Computed values

Formula & System & Theory & Remark & Result \\
\hline
Si cluster model SiH(SiH$_3$)$_2$-H undergoing Si-H oxidation by H$_2$O$_2$ in water & microsolvated by 2 additional H2O, c(etchant) = 1 mol/L, oxidation in multiple steps & LC-ωPBE-D3(BJ)/SMD//B3LYP-D4 & this method missed its lab check; the change with temperature is unreliable & log10 of the per-bond transition state theory rate in s⁻¹ at 80 °C in 1 M etchant -12.2 \\
aqueous cleavage of the Hf-N bond of Hf(NH2)3-NHHf(NH2)3 (a cluster model of a nitrogen-rich nitride of Hf) by H2O2 (keeping its O-O bond) & explicit solvation by 3 further H2O, 1 mol dm⁻³ etchant, mechanism in which the metal first coordinates the new ligand & PBE0-D3(BJ)/SMD//B3LYP-D4 & this method missed its lab check; rough, as its top isn't a saddle; the metal has fewer neighbors than in many solids, so may react far more easily than its film; the metal may hold too few waters; ωB97M-V's barriers on metals are below measured ones; forms with a further bridge, which can be much lower, were left out & log10 of the per-bond transition state theory rate in s⁻¹ at 25 °C in 1 M etchant 4.2 \\